Calculated properties

Cl at the (10-12)[1-210] symmetric tilt grain boundary in hcp Ru, most stable site, one solute atom per 0.69 nm²; DFT (r2SCAN); r_min(Cl–Ru) measured from the solute 2.28 angstrom; Bader charge on the Cl solute atom -0.54 e; Voronoi volume VV of solute Cl 13.2 Å³
Cl replacing Al at the coincidence heterointerface of RuAl(110) and the Ti-terminated (111) face of TiN, most stable site, one solute atom per 1.64 nm², matched at 13:21 surface cells, rotated by 11.3°, TiN strained by 1.7% and -1.2%; DFT (r2SCAN) (remark: an idealized interface, with no sites tried inside the TiN); r_min(Cl–Ru) measured from the solute 2.31 angstrom; r_min(Cl–Ti) measured from the solute 2.38 angstrom; r_min(Cl–Al) measured from the solute 2.89 angstrom; Bader charge on the Cl solute atom -0.69 e; magnetic moment of the Cl solute (Hirshfeld) 0.00 μB; Voronoi volume VV of solute Cl 12.7 Å³
chlorine at the coherent heterophase boundary joining the (111) plane of iridium to the (0001) plane of ruthenium, most stable site, one solute atom per 0.77 nm², matched at 1:1 surface cells, rotated by 0°, Ru strained by 0.5% and 0.5%; DFT (r2SCAN) (remark: an idealized interface, with no sites tried inside the Ru); r_min(Cl–Ru) measured from the solute 2.26 angstrom; r_min(Cl–Ir) measured from the solute 2.86 angstrom; Bader charge on the Cl solute atom -0.38 e; Voronoi volume VV of solute Cl 14.5 Å³